DFT results

formula; symmetry; theory; magnetic moment [μB/atom]
CuO14S2Te2Y2; P-1, no. 2; r2SCAN; 0.00
V5Si; Cmmm; r2SCAN; 0.00
Ca2Co; C2/m; r²SCAN+rVV10; 0.00
CuGeO3; P21/c, no. 14; r2SCAN; 0.00
Ni2O4Si; Fd-3m, no. 227; r²SCAN+U; 0.00
AgCoO4P; P-1, no. 2; r²SCAN+U; 0.00
Cl7Mo3S; P3m1, no. 156; r²SCAN+U+rVV10; 0.27
CuGdO2; P63/mmc, no. 194; r2SCAN; 0.00
VBi; Pmma; r²SCAN+rVV10; 0.04
low-temperature 4H-MnO3Sr; -; r²SCAN+U; 0.00
Ba2TiNbO6; Fm-3m; r2SCAN; 0.00
HTT La2NiO4; -; r²SCAN+U; 0.00